Computed values

| Compound | Symmetry | Case | Method | Result |
|---|---|---|---|---|
| diamond cubic silicon | - | Ti interstitial, charge +1, spin 3/2, about Td symmetry, nucleus: Si with 4 Si at 2.35 to 2.42 Å and 1 Ti at 2.77 Å, 2.77 Å from the atom with the most spin, mean of 6 alike | HSE06 | Voronoi atomic spin population ρ 0.110 electrons; p-projected spin magnetization within the atom's PAW sphere 0.029 electrons; atomic d spin population ρd (PAW sphere) 0.002 electrons |
| beta-Si3N4 | P63/m | C on N's site next to interstitial O, charge +2, spin 1/2, on the N site with 3 Si at a mean 1.73 Å, about C1 symmetry, nucleus: Si with 3 N at 1.70 to 1.72 Å and 1 C at 1.85 Å, 1.85 Å from the atom with the most spin | PBEsol on HSE06 geometries | Voronoi atomic spin population ρ 0.005 electrons |